DFT results

| crystal | system | functional | remark | binding energy of 2 H relative to free atoms (positive = bound), in charge state -2 before and after [eV] | binding energy (positive if bound) relative to 2 free H atoms (Fermi level at the CBM of 4H-SiC) [eV] |
|---|---|---|---|---|---|
| Si vacancy with added 2 H near the interface of SiO2 on the polar faces of 4H-SiC | depth 0.7 Å in the 4H-SiC, SiO2 on Si-face (0001), interface 1 | r²SCAN | one site in one model; not checked against measurements | 8.42 | 8.28 |